beta-SbO₂ (001) in C2/c, slab thickness = 3.9 Å by WC (remark: doubtful: it includes the strain energy of another functional's geometry) -> surface energy per unit area 1.11 J/m^2